Calculated properties

single W adatom on Ti-substituted Mo(110) (Ti in 1/4 of the top layer) by r²SCAN+rVV10 (remark: not checked against measurements; the added element's arrangement is assumed) => lowest hopping diffusion barrier 1.349 eV
single Ga adatom on the adsorbate-free Ti-terminated TiN(111) face by RPBE (remark: the same calculation in r2SCAN+rVV10 missed its lab check on barriers; the program warned about an electronic state; the slab's magnetism may be an artefact) => lowest hopping diffusion barrier 0.181 eV